formula & symmetry & system & functional & remark & result & measured \\
\hline
niobium tungsten oxide (Nb3WO8) & Cmmm & P = 6 GPa & PET-MAD-S 1.6 (machine-learned potential) & - & volume 11.3 Å³/atom & - \\
SnSiO4 & P21 & P = 5 GPa & HSE06@PBE & - & calculated smallest direct gap 4.594 eV & - \\
Na2Li2OSe & R-3m & - & MACE-MPA-0 (machine-learned potential) & - & volume 18.6 Å³/atom & - \\
molybdenum ruthenium nitride (Mo7RuN8) & P-3m1 & (0001) in-plane biaxial strain of -1.5% & PET-OMAD-S (machine-learned potential) & - & volume 9.6 Å³/atom & - \\
intermetallic AuCuSn2 & P-3m1 & -1.5% axial strain in the [1-100] direction & revPBE+D3(BJ) & doubtful: the k-mesh, or the interpolation on it, may be too coarse & density of states within about 0.2 eV of the Fermi level 0.319 states/eV per atom; mean Fermi velocity 11.40 10⁵ m/s & - \\
CsTlIF2 & Imm2 & - & PET-MAD-S 1.6 (machine-learned potential) & - & formation energy -1.97 eV/atom & - \\
GeSi2N4 & Pm & +3% axial strain in the [100] direction & GFN1-xTB (tight binding) & - & calculated smallest direct gap 3.813 eV & - \\
intermetallic CuSn4 & Ccce & - & DFT (PBEsol) & - & lattice constant a 6.287 Å; lattice constant b 11.83 Å; lattice constant c 6.277 Å; density 7.660 g/cm³; mean distance to the nearest neighbour 2.754 Å; shortest distance from Sn to its first shell of neighbours 2.754 Å & - \\
SiGe & I-4m2 & - & DFT (PBE) & - & volume 17.2 Å³/atom & - \\
Mg2SeTe & Pmn21 & - & DFT (PBEsol) & - & formation energy -1.01 eV/atom & - \\
NiAs-type PtSb & P63/mmc & -1% biaxial strain in the (0001) plane & DFT (r2SCAN) & - & density of states within about 0.2 eV of the Fermi level 0.450 states/eV per atom; mean Fermi velocity 7.330 10⁵ m/s; energy relative to the unstrained cell 2.480 meV/atom; mean in-plane stress, positive in tension -1.957 GPa & - \\
scandium gallium aluminum nitride (Sc3GaAl2N6) & Cm & - & PET-OMAD-S (machine-learned potential) & - & shear modulus (Hill average) 64.71 GPa; Young's modulus (Hill average) 171.0 GPa; Poisson's ratio (Hill average) 0.321; longitudinal speed of sound in a polycrystal 8.020 km/s; transverse speed of sound in a polycrystal 4.117 km/s; elastic Debye temperature 592.8 K & - \\
scandium indium nitride (Sc2InN3) & C2/m & - & PET-MAD-S 1.6 (machine-learned potential) & - & volume 11.8 Å³/atom & - \\
PtNiGeSi & Pmc21 & (001) in-plane biaxial strain of -0.5% & vdW-DF-C09 & - & density of states within about 0.2 eV of the Fermi level 0.248 states/eV per atom & - \\
GeSiO4 & Cc & - & DFT (PBEsol) & doubtful & hole mass (harmonic mean over directions) 9.074 m_e & - \\
intermetallic Co3Au3Sn2 & Pmm2 & - & DFT (PBEsol) & - & density 13.30 g/cm³; mean distance to the nearest neighbour 2.628 Å; lattice constant a 4.415 Å; lattice constant b 5.761 Å; lattice constant c 4.935 Å; mean distance from the Au site to its 12 nearest neighbours 2.842 Å & - \\
manganese chloride (MnCl2) & - & nanosheet, in the unit cell of CoCl2 & hybrid DFT (HSE06) & - & net magnetic moment 1.67 μB/atom & - \\
Be5ZnO6 & Cm & - & SevenNet-0+D3(BJ) (machine-learned potential) & without LO-TO splitting & highest zone-center phonon frequency 938 cm-1 & - \\
cubic BaTiO3 & Pm-3m & +1.5% biaxial strain in the (110) plane & hybrid DFT (HSE06) & - & calculated smallest direct gap 2.963 eV & unstrained BaTiO3 (Pm-3m): band gap = 3.41 eV (thermal gap from high-temperature equilibrium conductivity (above 600 C), conductivity minimum vs PO2) \\
barium calcium zirconium oxide (BaCaZr2O6) & Amm2 & - & TPSS & - & mean electron effective mass 0.74 m_e & - \\
barium lanthanum niobium oxide (Ba2LaNbO6) & Fm-3m & in the unit cell of Ba2YNbO6 & PET-OMat-S (machine-learned potential) & - & shear modulus (Hill average) 61.50 GPa; Young's modulus (Hill average) 164.4 GPa; elastic constant C11 321.8 GPa; elastic constant C12 90.14 GPa; elastic constant C44 39.11 GPa; Poisson's ratio (Hill average) 0.336 & - \\
intermetallic Au2AgInSn4 & P2/m & - & rev-vdW-DF2 & - & volume 25.7 Å³/atom & - \\
barium aluminum tantalum oxide (Ba2AlTaO6) & P4/mmm & (001) in-plane biaxial strain of +1% & DFT (PBEsol) & doubtful & hole mass (harmonic mean over directions) 1.329 m_e & - \\
Cs3Rb5O4 & R3m & - & RPBE & doubtful: it includes the strain energy of another functional's geometry & formation energy -0.76 eV/atom & - \\